DFT results

At the DFT (r2SCAN) level, a neutral Si-on-Pt antisite (5-fold site) in La2Pt3AgSi4 in P-4m2 (40-atom cell) shows a mean density of states in a window of roughly ±0.4 eV centred on E_F of 0.372 states/eV per atom. According to r2SCAN+D3(BJ)-ATM, substitutional Si on the C site in tetragonal YRhBC in P4/nmm (1/8 substitution) has a mean density of states in a window of roughly ±0.4 eV centred on E_F of 0.303 states/eV per atom. According to vdW-DF, a neutral Ca-on-Pt antisite defect in tetragonal Ca2PtNiN in P4/mmm (supercell size: 30 atoms) has a mean density of states in a window of roughly ±0.4 eV centred on E_F of 0.474 states/eV per atom. According to DFT (PBEsol), rhombohedral Mo3WO6 in R3 has a mean density of states in a window of roughly ±0.4 eV centred on E_F of 0.162 states/eV per atom and a ΔH_mix relative to Mo2O3 (R-3c) and W2O3 (R-3c) of -6.314 meV atom⁻¹.